Calculated properties

formula & space group & case & theory & result \\
\hline
Fe₃ScCa₂O₈ & Cm & on the lattice of Ca2ScIn3O8 & GGA-PBEsol & density of states within about 0.4 eV of the Fermi level 0.455 states/eV per atom; spin polarisation near the Fermi level -41.10 %; largest spin moment on one atom 3.804 μB \\
BiAsS & Pnma & - & r²SCAN & density of states within about 0.4 eV of the Fermi level 0.069 states/eV per atom \\
Ni₆PtCoSi₈ & Pm & -2% biaxial strain in the (001) plane & r²SCAN+rVV10 & density of states within about 0.4 eV of the Fermi level 0.259 states/eV per atom \\
Mo₁₀B₄AsP & I422 & -2% uniaxial strain along [100] & GGA-PBEsol & density of states within about 0.4 eV of the Fermi level 0.648 states/eV per atom; energy relative to the unstrained cell 5.275 meV/atom; uniaxial stress, positive in tension -6.810 GPa \\
VWS3Se & P3m1 & - & optB86b-vdW & density of states within about 0.4 eV of the Fermi level 0.303 states/eV per atom; spin polarisation near the Fermi level -23.41 %; largest spin moment on one atom 0.742 μB \\
Cu2SnTe3 & P21/m & - & DFT-LDA & density of states within about 0.4 eV of the Fermi level 0.493 states/eV per atom \\
Zr6C2O & P42/mnm & - & r²SCAN & density of states within about 0.4 eV of the Fermi level 0.545 states/eV per atom \\
Pt₃SnZrSe₁₀ & P3m1 & - & HSE06+D3(BJ) & density of states within about 0.4 eV of the Fermi level 0.090 states/eV per atom \\